formula; system; method; remark; e31 [C/m²]; e32 [C/m²]; e15 [C/m²]; e24 [C/m²]
polar orthorhombic (space group No. 29) ZrO2 co-substituted with La (6.25% of cation sites) and Y (6.25% of cation sites) plus compensating O-site vacancies (3.12% of O sites); mechanically free, single Zr28La2Y2O62 SQS, monodomain, long axis as 1, polarization as 3, sign of P taken from the fluorite reference; PBEsol; "not checked against measurements; the polar phase is strongly distorted"; 1.83; -0.76; 0.19; 1.05
polar orthorhombic (Pca21) Hf0.5Zr0.5O2 with Sc on 6.25% of the cation sites and compensating vacancies on 1.56% of the O sites; (001) film at -2% biaxial strain, one quasi-random Hf15Zr15Sc2O63 cell, single domain, axis 1 the long one and 3 along the polarization as counted from fluorite; r2SCAN; not checked against measurements; -0.71; -1.53; -0.03; 0.80
Hf0.5Zr0.5O2:Mg (Pca2₁, 3.12% cation-site substitution, 1.56% of O sites vacant for charge balance); biaxially strained (-2%) (001) film, one Zr16Hf15MgO63 special quasi-random supercell, monodomain state, direction 1 the long axis and direction 3 the polar axis, with P measured from fluorite; r2SCAN; not checked against measurements; -0.72; -1.60; -0.04; 0.82
polar orthorhombic (Pca21) Hf0.5Zr0.5O2 with Sc on 12.5% of the cation sites and compensating vacancies on 3.12% of the O sites; (111) film at 0% biaxial strain, one quasi-random Hf14Zr14Sc4O62 cell, single domain, axis 1 the long one and 3 along the polarization as counted from fluorite; r2SCAN; not checked against measurements; -0.13; -1.32; 0.01; 0.75
Hf0.5Zr0.5O2:Gd (Pca2₁, 6.25% cation-site substitution, 1.56% of O sites vacant for charge balance); biaxially strained (-3%) (001) film, one Hf15Zr15Gd2O63 special quasi-random supercell, monodomain state, direction 1 the long axis and direction 3 the polar axis, with P measured from fluorite; PBEsol; not checked against measurements; -0.36; -1.86; 0.09; 0.91
ZrO2 (Pca2₁) doped with Ti at 6.25% of the cation sublattice; biaxially strained (-3%) (001) film, one Zr30Ti2O64 special quasi-random supercell, monodomain state, direction 1 the long axis and direction 3 the polar axis, with P measured from fluorite; PBEsol; not checked against measurements; -0.71; -2.20; -0.03; 1.02
polar orthorhombic (Pca21) HfO2 with Sc on 9.38% of the cation sites and P on 9.38% of the cation sites; mechanically free, single Hf26Sc3P3O64 SQS, monodomain, long axis as 1, polarization as 3, sign of P taken from the fluorite reference; HSE06; not checked against measurements; -1.86; -1.20; -0.20; 0.63
Hf0.5Zr0.5O2:Y (Pca2₁, 18.8% cation-site substitution, 4.69% of O sites vacant for charge balance); mechanically free, single Hf13Zr13Y6O61 SQS, monodomain, long axis as 1, polarization as 3, sign of P taken from the fluorite reference; LDA; "not checked against measurements; the polar phase is strongly distorted; a more distorted form of the stress-free polar phase is lower"; 2.58; -0.17; 0.19; 0.94
Hf0.25Zr0.75O2:Gd (Pca2₁, 12.5% cation-site substitution, 3.12% of O sites vacant for charge balance); mechanically free, single Zr21Hf7Gd4O62 SQS, monodomain, long axis as 1, polarization as 3, sign of P taken from the fluorite reference; PBEsol; "not checked against measurements; the polar phase is strongly distorted; a more distorted form of the stress-free polar phase is lower; linear only in small strains"; -1.03; -0.94; 0.02; 0.93
ZrO2:Y (Pca2₁, 6.25% cation-site substitution, 1.56% of O sites vacant for charge balance); biaxially strained (-2%) (001) film, one Zr30Y2O63 special quasi-random supercell, monodomain state, direction 1 the long axis and direction 3 the polar axis, with P measured from fluorite; r2SCAN; not checked against measurements; -0.55; -1.85; 0.00; 0.84
Hf0.5Zr0.5O2 (Pca2₁) doped with Ti at 12.5% of the cation sublattice; mechanically free, single Hf14Zr14Ti4O64 SQS, monodomain, long axis as 1, polarization as 3, sign of P taken from the fluorite reference; LDA; not checked against measurements; -2.08; -1.91; -0.38; 0.85
polar orthorhombic (Pca21) Hf0.5Zr0.5O2 with Al on 12.5% of the cation sites and Ta on 12.5% of the cation sites; mechanically free, single Hf12Zr12Al4Ta4O64 SQS, monodomain, long axis as 1, polarization as 3, sign of P taken from the fluorite reference; PBEsol; not checked against measurements; -3.55; -2.19; -0.50; 0.44